DFT results

PBEsol+SOC gives orthorhombic HfNbFe [Imma] an electronic DOS in a window of about ±0.2 eV centered on the Fermi energy of 0.849 states/eV per atom. optB88-vdW predicts that tetragonal Ca4ZnIn [P4/mmm] has a formation enthalpy of -0.3 eV/atom. r²SCAN+D3(BJ) predicts that tetragonal Be2SnSiAs4 [I-4] (remark: doubtful: it includes the strain energy of another functional's geometry) has a formation enthalpy of -0.3 eV/atom. r2SCAN meta-GGA gives tetragonal zinc silicate [I-42m] a mean κ_lat (T = 300 K) of 18.50 W/m-K, a κL perpendicular to c at 300 K of 15.99 W/m-K and a mean phonon thermal conductivity κph at 300 K, excluding phonon-isotope scattering of 19.28 W/m-K. rev-vdW-DF2 gives CoNi2Al [R-3m] (on the lattice of CoNi2Cu) an electronic DOS in a window of about ±0.2 eV centered on the Fermi energy of 0.950 states/eV per atom, a mean Fermi speed of 2.942 10⁵ m/s, a spin polarisation of the electronic states near the Fermi level of -45.31 % and a largest atomic spin magnetic moment of 1.554 Bohr magnetons. optPBE-vdW gives BaLa2Ag [P4mm] an electronic DOS in a window of about ±0.2 eV centered on the Fermi energy of 1.346 states/eV per atom and a mean Fermi speed of 2.626 10⁵ m/s. DFT (PBEsol) gives tetragonal Sc2AlN3 [I4/mmm] (under biaxial strain of +2% in the (001) plane) a strain-induced change in total energy of 10.27 meV/atom and a ⟨σ∥⟩ (tension positive) of 7.667 GPa. DFT (PBEsol) predicts that tetragonal CsRbCaBr4 [I4mm] has a theoretical lowest direct bandgap of 4.353 eV. r²SCAN+D3(BJ) predicts that monoclinic Al4TeSe2S [Pm] has a frequency of the lowest Γ-point optical mode (negative values denote imaginary frequencies) of 62.14 cm⁻¹. DFT (PBEsol) predicts that Cd5ZnTe3SSe2 [Cm] has a bulk modulus of 48 GPa. DFT (PBEsol) gives rhombohedral In5PAs3Sb [R3m] (remark: without LO-TO splitting) a maximum zone-center phonon frequency (no LO-TO splitting) of 300 cm⁻¹. TM predicts that Sr3VPO8 [R3m] has a volume per atom of 13 Å^3/atom.